Computed values

With HSE06, we obtain for a sulfur substitutional on selenium in beryllium zinc selenide (BeZn3Se4) (P-43m) (sublattice concentration 1/16) a substitution energy of -0.21 eV.
With vdW-DF2, we obtain for an iridium substitutional on indium in beta-indium monoselenide (P63/mmc) (sublattice concentration 1/16) (remark: doubtful: it includes the strain energy of another functional's geometry) a substitution energy of 2.59 eV.
Calculations on a palladium substitutional on silicon in dizirconium silicide (Zr2Si) (I4/mcm) (sublattice concentration 1/8) with BEEF-vdW (remark: doubtful: it includes the strain energy of another functional's geometry) yield a substitution energy of 1.51 eV.
Calculations on Pt substituting for Co (site 2 of 3) in Ti6Co5Cu (Immm) (1 in 10) with vdW-DF2 (remark: doubtful: it includes the strain energy of another functional's geometry) yield a substitution energy of -0.57 eV.
With r²SCAN+D3(BJ), we obtain for V substituting for Ti in Zn2TiO4 (P4322) (1 in 4) a substitution energy of 2.26 eV.
Calculations on an antimony substitutional on selenium (site 2 of 5) in ordered CdS0.375Se0.625 (P3m1) (sublattice concentration 1/15) with PET-OMat-S (machine-learned potential) yield a substitution energy of 2.11 eV.
Calculations on a phosphorus substitutional on carbon in CV2 (P-3m1) (sublattice concentration 1/9) with r²SCAN yield a substitution energy of 1.90 eV.
With PBEsol, we obtain for Ge substituting for Ga (site 2 of 2) in Ga4Al3As7 (P1) (1 in 8) (remark: doubtful) a substitution energy of 1.35 eV.